Task: estimate the LAK on r²SCAN geometries result for an O atom (neighbours Zn at 1.96 Å (which has 4 O), Zn at 2.05 Å (4 O), In at 2.19 Å (6 O), In at 2.51 Å (5 O); 3.38 Å from the defect) at an O vacancy (charge +1; the missing O was bonded to 3 In; nearest metals In at 1.9 Å, In at 2.0 Å, In at 2.6 Å, Ga at 2.9 Å and In at 3.1 Å) in a-InGaZnO4 (low density, 5.53 g/cc) (remark: a learned potential made the glass; this form is never the stable one in HSE06).
Answer: s-projected atomic spin population (PAW sphere) 0.007 electrons and α minus β p-electron population in the atom's PAW sphere 0.074 electrons